Compound  Case  Method  Remark  d_min(F_ads–In_surf) [angstrom]  Maximum bond length r_max(F–In_surf) [angstrom]  Height relative to the topmost heavy atom of the surface before adsorption [angstrom]
bare bixbyite In2O3(111)  F atom (bonded to 3 In of the surface) of reacted WF6 (split into F5W (on In and O) and F (on In)), coverage 0.56 per nm²  r2SCAN+rVV10  other products may be lower  2.22  2.31  0.0